Simulation summary

* a-InGaZnO4 at a low density of 4.75 g/cm³, Ga atom (bonded to 4 O; 2.59 Å from the defect) at interstitial H (charge -1; as a hydroxyl; nearest metals Zn at 2.4 Å, Zn at 2.4 Å, Zn at 2.5 Å, Zn at 2.5 Å and Ga at 2.6 Å): LAK on r2SCAN geometries (remark: such values missed their lab check; a learned potential made the glass; it may ionize in a larger cell; metals trap two of the electrons, and in HSE06 such forms are almost never as stable as charge +1; the sign means little, as η is near 1) C_Q(⁷¹Ga) -9.9 MHz